First-principles data

Ru4Pd2Ni2Si7Ge (Cm) by r2SCAN => average volume per atom 13.6 A^3/atom
ZrIr2In (P4/mmm) by HISS => density of electronic states g(E) within roughly 0.4 eV on either side of the Fermi level 0.247 states/eV per atom
Sr5As3 (P63/mcm), Ge substituting for As, 1 in 12 by BEEF-vdW (remark: doubtful: it includes the strain energy of another functional's geometry) => substitution energy E_sub 1.44 eV
BeSnSb2, (110) thin film, about 11 Å thick (on the ordered crystal's own axes), with Bi for the outermost Sb by PBEsol => density of electronic states g(E) within roughly 0.2 eV on either side of the Fermi level 0.093 states/eV per atom
Cd7Se5Te2 (R3m), neutral cadmium on the tellurium site (Cd_Te) (site 2 of 2), 42-atom cell, from the pure elements by SCAN+rVV10 (remark: doubtful: it includes the strain energy of another functional's geometry) => formation energy 2.65 eV
Ti2Ga3(100) surface (P4/m), 15.5 Å film by PET-MAD-S 1.6 (machine-learned potential) => surface formation energy 1.69 J/m^2
Pb2SnSeTe2 (P3m1) by PBEsol (remark: doubtful: the gap is so narrow that the bands may be inverted) => electron effective mass m* 0.11 m0
AuAg2In (P-3m1) by PBEsol => density of electronic states g(E) within roughly 0.2 eV on either side of the Fermi level 0.298 states/eV per atom, average vF 10.33 10⁵ m/s, Hill shear modulus 19.87 GPa, Young's modulus (Voigt–Reuss–Hill average) 56.02 GPa, elastic modulus C11 118.4 GPa, elastic modulus C12 94.05 GPa
AuAg5Zn6(010) surface (Cmmm), 6.6 Å film by PBEsol (remark: doubtful) => density of electronic states g(E) within roughly 0.2 eV on either side of the Fermi level 0.351 states/eV per atom
WRu4Al3(100) surface (I4/mmm), 10.6 Å film by HSE06 => density of electronic states g(E) within roughly 0.2 eV on either side of the Fermi level 0.314 states/eV per atom
cesium hexabromotungstate(IV) (Cs2WBr6) (Fm-3m), (111) slab, 6.1 Å film by LDA+SOC => work function 4.33 eV
SbBrCl3 (P1), neutral missing chlorine atom (v_Cl) (site 4 of 6), 30-atom cell by LDA => total spin moment ms of the cell 1 μ_B, max. atomic spin moment ms 0.247 μ_B
Y5Cu4Ga (P4/mmm), (110) surface, 4.9 Å film by PBEsol => calculated band-gap energy 0.00 eV
MnFeBr4 (R-3m), neutral missing iron atom (v_Fe), 24-atom cell, from the pure elements by rVV10 => formation energy 0.47 eV
Au4Ag3In2 (C2/m), (100) surface, 8.8 Å film by HSEsol => calculated band-gap energy 0.00 eV
SrBiO2Cl(010) surface (P2_1/m), 8.4 Å film by PBEsol => surface formation energy 0.50 J/m^2